{"compound": "MgCdZnO3", "space_group": "Cm", "system": "silver substituting for cadmium (site 1 of 2), 16.7% Ag", "method": "GGA-PBEsol", "net μ_spin per cell [μ_B]": 0.999, "max. atomic spin moment ms [μ_B]": 0.304}
{"compound": "WMoO6", "space_group": "Pm", "method": "rVV10", "heat of formation [eV per atom]": -2.2}
{"compound": "CaCl2-type titanium dioxide", "system": "vanadium substituting for titanium, under -1.2% of biaxial strain in the (100) plane, 1 in 8", "method": "GGA-PBEsol", "net μ_spin per cell [μ_B]": 1, "max. atomic spin moment ms [μ_B]": 0.776}
{"compound": "hydrophilite (calcium chloride)", "system": "tellurium substituting for chlorine, 1 in 16", "method": "rSCAN", "net μ_spin per cell [μ_B]": 1, "max. atomic spin moment ms [μ_B]": 0.463}
{"compound": "SnGeTeSe", "system": "two-dimensional (2D) nanosheet", "method": "GGA-PBE", "remark": "doubtful", "E_vac − E_VBM [eV]": 4.6}
{"compound": "B3P2N", "space_group": "Cmc2_1", "method": "r²SCAN", "remark": "doubtful: it includes the strain energy of another functional's geometry", "formation energy referenced to the P63mc phases of BN and BP [meV atom⁻¹]": 304.9}
{"compound": "Lu2GeSiO7", "space_group": "Cm", "method": "GGA-PBEsol", "calculated electronic band gap [eV]": 4.2}
{"compound": "HfNbS4", "space_group": "P-3m1", "system": "neutral hafnium-on-niobium antisite, 24-atom cell, from the pure elements", "method": "r²SCAN+D3(BJ)", "formation energy [eV]": -1.9}
{"compound": "HfTi2N3(010) surface", "space_group": "C2/c", "system": "4.6 Å film", "method": "GGA-PBE", "remark": "doubtful: it includes the strain energy of another functional's geometry", "surface energy γ [J m⁻²]": 2.9}
{"compound": "AlN", "space_group": "Fm-3m", "system": "(001) surface, 6.1 Å film", "experimental value": "AlN (wurtzite, P63mc): electron affinity = 1.9 eV (298 K)", "method": "GGA-PBEsol", "electron affinity χ [eV]": 1.7}
{"compound": "InGaS3", "space_group": "R32", "method": "PET-OMAD-S (machine-learned potential)", "V/N [Å^3/atom]": 20}
{"compound": "CoAgCu2", "space_group": "P4/mmm", "method": "EAM (force field)", "V/N [Å^3/atom]": 13}